First-principles data

Calculations on Pd2GdS in Cmcm, #63 with r²SCAN yield a K0 of 107 GPa.
Calculations on Th(PO4)I in Cmcm with r²SCAN+rVV10 yield a theoretical density of 6.22 g/cm3, a signed distance to the hull of all other phases (positive above) of 45 meV atom⁻¹ and a cohesive energy Ec of 6.11 eV/atom.